According to HSE06, a neutral Au vacancy (site 2 of 2) in AuBiO2 (C2/m) (32-atom cell) has a theoretical largest spacing between adjacent energy levels near the Fermi level of 2.115 eV and a theoretical highest occupied to lowest unoccupied eigenvalue gap of 0.000 eV.
According to SevenNet-l3i5 (machine-learned potential), neutral interstitial Cl in KCdBiCl6 (#149) (27-site supercell, all Δμ = 0 relative to the elemental phases) has a formation energy E_f of 0.24 eV.
At the PBEsol level, the TiNbMoZn (110) surface (#99) (4.6 Å thick film) shows a workfunction of 4.52 eV.
According to r²SCAN+rVV10, CaNi2P4 (#70) has a DOS within ~0.4 eV of E_F of 0.371 states/eV per atom.
According to PET-OMat-S (machine-learned potential), a neutral interstitial Li atom in Hf2Pt3Se5Te5 (#1) (30-site supercell, all Δμ = 0 relative to the elemental phases) (remark: doubtful: it includes the strain energy of another functional's geometry) has a formation energy E_f of -1.05 eV.
At the HSE06 level, the Hf4NbZn5 (101) surface (#123) (13.0 Å thick film) (remark: doubtful: it includes the strain energy of another functional's geometry) shows a surface energy of 1.99 J/m^2.
According to HSE06, Cd2HgZn5S8 (#1) has a theoretical largest spacing between adjacent energy levels near the Fermi level of 2.406 eV and a theoretical highest occupied to lowest unoccupied eigenvalue gap of 2.406 eV.
At the r²SCAN level, the (110) surface of CrMn2Ni (P4/mmm) (8.2 Å film) (remark: doubtful) shows a magnetic moment of 1.11 μB per atom.